Task: estimate the CCSD(T) at the basis limit result for gas-phase (HO)3Si–OCH3.
Answer: bond energy E(Si–O) 5.488 eV, energy of reaction with atomic F -1.703 eV and reaction energy ΔEr with CF• -3.343 eV